DFT results

Co<sub>5</sub>Fe, (010)-oriented slab, thickness of about 10 Å, with substitution of the outermost Co by Pt
functional: HSE
net spin moment: 1.56 μ_B/atom

MnBa<sub>3</sub>N<sub>3</sub>(0001) (No. 176), 10.9 Å slab
functional: HSE
net spin moment: 0.14 μ_B/atom

Ni<sub>2</sub>PtFe<sub>3</sub> (No. 51)
functional: r²SCAN
net spin moment: 1.74 μ_B/atom

lanthanum vanadite, (100)-oriented slab, thickness ≈ 8 Å
functional: GGA-PBEsol
remark: not the ground state
net spin moment: 0.40 μ_B/atom

RhCo (P4mm), (110) surface, 7.4 Å film
functional: r²SCAN
net spin moment: 1.47 μ_B/atom

Cu<sub>2</sub>CoAlTi (No. 63)
functional: r²SCAN
net spin moment: 0.17 μ_B/atom

Ru3Co (P63/mmc), (10-10) surface, 13.7 Å film
functional: GGA-PBEsol
net spin moment: 0.15 μ_B/atom

Sc2Mn2CSi2 (I4/mmm), (100) surface, 7.5 Å film
functional: r²SCAN
net spin moment: 0.82 μ_B/atom